HSE gives a defect pair of substitutional Te and substitutional Te in diamond cubic silicon (No. 227) (most stable configuration of each charge state) a relaxation volume (charge +2, Fermi level at the valence band top) of 26.0 Å³, a relaxation volume (charge +2, Fermi level at the conduction band bottom) of 20.3 Å³, a slope of the formation energy with tensile biaxial strain in the (001) plane (charge +2, Fermi level at the valence band top) of -200 meV/%, a slope of the formation energy with tensile strain under uniaxial stress along [110] (charge +2, Fermi level at the valence band top, minimum over orientations) of -117 meV/% and a slope of the formation energy with tensile strain under uniaxial stress along [110] (charge +2, Fermi level at the valence band top, maximum over orientations) of -69 meV/%.
GGA-PBEsol gives a Hf interstitial in ZB indium phosphide (at the lowest point of the migration energy curve) (remark: the same calculation in r2SCAN missed its lab check) a relaxation volume (charge +2, Fermi level at the valence band top) of 28.3 Å³ and a relaxation volume (charge +2, Fermi level at the conduction band bottom) of 54.0 Å³.